Calculated properties

O-precovered Ru(0001) (0.25 ML, hcp sites, 2×2), C atom (bonded to 2 C and S) of intact adsorbed PhSH, coverage 0.99 per nm²
functional: r²SCAN ΔSCF on r²SCAN+rVV10 geometries
remark: its lab check passed, but had no case like this; at best metastable, as a reacted form is lower
binding energy of the C 1s photoemission line (zero at the Fermi level, calibrated using one measured line): 284.75 eV

a-SiO2 (4.1 OH/nm²), C atom (in C2H6NSi; bonded to 3 H and N) of the adsorbed product of the step O-SiH(NMe2)2* → O-SiH(NMeCH2)* + HNMe2 (earlier: SiH(NMe2)3 binds at O-H and loses NMe2 as HNMe2), coverage 0.69 per nm²
functional: HSE06 ΔSCF on r²SCAN+rVV10 geometries
remark: its lab check passed, but had no case like this; one small patch, and a learned potential made the glass; the surface is metastable, as it has a lower form; the product may have lower forms
C 1s binding energy (referenced to the vacuum level of the adsorbate-free surface, calibrated to one measured line): 291.40 eV

surface-hydroxylated m-HfO2(-111) (2.3 OH_t and 2.3 OH_br per nm²), C atom (bonded to 2 C and S) of intact adsorbed PhSH, coverage 0.76 per nm²
functional: PBEsol ΔSCF on r²SCAN+rVV10 geometries
remark: its lab check passed, but had no case like this
C 1s binding energy (referenced to the vacuum level of the adsorbate-free surface, calibrated to one measured line): 290.42 eV

bare Ir(111), C atom (bonded to 2 O and C, and to Ir of the surface) of intact adsorbed CF3COOH, coverage 0.98 per nm²
functional: RPBE ΔSCF on r²SCAN+rVV10 geometries
remark: its lab check passed, but had no case like this
binding energy of the C 1s photoemission line (zero at the Fermi level, calibrated using one measured line): 286.42 eV

Mo(110), with half a layer of O in threefold hollows (2×1), C atom (bonded to 3 H and C) of intact adsorbed MeCHO, coverage 0.89 per nm²
functional: RPBE ΔSCF on r²SCAN+rVV10 geometries
binding energy of the C 1s photoemission line (zero at the Fermi level, calibrated using one measured line): 284.29 eV

hydroxylated hexagonal La2O3(0001), with 10.0 OH per nm², C atom (in C6H16HfN2; bonded to 3 H and N; one of 2 alike) of the adsorbed product of the step O-H* + O-Hf(NEtMe)3* → (O)2Hf(NEtMe)2* + HNEtMe (earlier: Hf(NEtMe)4 binds at O-H and loses NEtMe as HNEtMe), coverage 0.83 per nm²
functional: PBEsol ΔSCF on r²SCAN+rVV10 geometries
remark: its lab check passed, but had no case like this; one of several forms of this termination; the surface is metastable, as it has a lower form; the product may have lower forms; a little less sure, as it converged slowly
C 1s binding energy (referenced to the vacuum level of the adsorbate-free surface, calibrated to one measured line): 288.97 eV

non-crystalline Al2O3 carrying 7.2 fluorine atoms per nm² of surface, C atom (bonded to 3 H and C; one of 2 alike) of intact adsorbed iPrOH, coverage 0.90 per nm²
functional: HSE06 ΔSCF on r²SCAN+rVV10 geometries
remark: its lab check passed, but had no case like this; one small patch, and a learned potential made the glass; the surface is metastable, as it has a lower form
C 1s binding energy (referenced to the vacuum level of the adsorbate-free surface, calibrated to one measured line): 291.55 eV

bare (100)-oriented silicon surface with asymmetric dimers in a primitive (2×2) pattern, C atom (bonded to 2 F, and to 2 Si of the surface) of intact adsorbed CF2, coverage 0.85 per nm²
functional: r²SCAN ΔSCF on r²SCAN+rVV10 geometries
C 1s binding energy (referenced to the vacuum level of the adsorbate-free surface, calibrated to one measured line): 292.41 eV

bare RuAl (110) substrate, C atom (in C4H9S; bonded to 3 H and C) of reacted BuSH (split into C4H9S (on Ru) and H (on Ru)), coverage 1.00 per nm²
functional: PBEsol ΔSCF on r²SCAN+rVV10 geometries
remark: its lab check passed, but had no case like this; other products may be lower
binding energy of the C 1s photoemission line (zero at the Fermi level, calibrated using one measured line): 284.59 eV

clean W(110), C atom (in C6H5CoO; bonded to H, 2 C and Co; one of 5 alike) of reacted CoCp(CO)2 (split into C6H5CoO (on W) and CO (on W)), coverage 0.88 per nm²
functional: RPBE ΔSCF on r²SCAN+rVV10 geometries
remark: its lab check passed, but had no case like this; other products may be lower
binding energy of the C 1s photoemission line (zero at the Fermi level, calibrated using one measured line): 284.56 eV

bare NiSi(010), in the setting Pnma, whose b is the shortest axis, C atom (in C2F3O; bonded to O and C, and to Si and Ni of the surface) of reacted CF3COOH (split into OH (on Si) and C2F3O (on Ni and Si)), coverage 0.89 per nm²
functional: PBEsol ΔSCF on r²SCAN+rVV10 geometries
remark: its lab check passed, but had no case like this; the thin slab distorts; the surface is metastable, as it has a lower form; other products may be lower
binding energy of the C 1s photoemission line (zero at the Fermi level, calibrated using one measured line): 284.64 eV

gaseous bis(acetylacetonato)palladium (Pd(acac)2), C atom (bonded to O and 2 C; one of 4 alike), isolated molecule
functional: r²SCAN ΔSCF on r²SCAN+rVV10 geometries
remark: its lab check passed, but lacked some of these elements
carbon 1s ionisation energy referred to the vacuum level and calibrated against one measured line: 292.04 eV
C 1s core-level shift with respect to C bound to 4 H atoms in gaseous CH4: 1.20 eV
initial-state contribution to the C 1s core-level shift relative to C bonded to 4 H in gas-phase CH4: 2.88 eV
final-state term of ΔBE(C 1s) vs. gas-phase CH4 (reference C bonded to 4 H): -1.68 eV

gaseous triethylamine (NEt3), C atom (bonded to 2 H, N and C; one of 3 alike), isolated molecule
functional: PBEsol ΔSCF on r²SCAN+rVV10 geometries
carbon 1s ionisation energy referred to the vacuum level and calibrated against one measured line: 291.10 eV
C 1s core-level shift with respect to C bound to 4 H atoms in gaseous CH4: 0.26 eV

bare TiN(100), C atom (bonded to 3 H and C; one of 2 alike) of intact adsorbed acetylacetone (enol), coverage 0.86 per nm²
functional: r²SCAN ΔSCF on r²SCAN+rVV10 geometries
remark: its lab check passed, but had no case like this; the hole is probably overscreened in this small cell
binding energy of the C 1s photoemission line (zero at the Fermi level, calibrated using one measured line): 285.34 eV